Simulation summary

formula	system	theory	remark	final kinetic energy Ek of the atoms left behind after a 410 fs simulation [eV]	net potential energy gained by the end of the 410 fs simulation [eV]	E_diss (damping into the surrounding solid, end of the 410 fs run) [eV]
fluorinated monoclinic HfO2(-111), with 18.3 F per nm²	one impact of a neutral 25 eV Cl atom, incident along the normal, on a line that passes 1.14 Å from F 1.0 Å above the top and 1.30 Å from Hf 0.5 Å below the top, slab at 0 K	r2SCAN molecular dynamics	one trajectory, not a mean	7.21	8.72	8.61